Computed values

According to r2SCAN meta-GGA, CrGeS2 (R-3m, no. 166) (at the lattice parameters of CrSnS2) has a minimum optical phonon frequency ω_min at the Γ point (imaginary modes negative) of -102.1 cm-1.
According to HISS+SOC, MgSr5 (P-62m, no. 189) (remark: doubtful: the average over energy may be far from the value at the Fermi level itself, and can even change the other way) has a near-Fermi-level density of states (DOS, window half-width ≈ 0.2 eV) of 0.719 states/eV per atom.
At the PBEsol+U level, GaNbO4 (I-4) (on the lattice of GaVO4) shows a calculated band gap E_g of 4.6 eV.
At the r2SCAN meta-GGA level, Zn7CdS7Se (P3m1, no. 156) shows a calculated band gap E_g of 1.3 eV.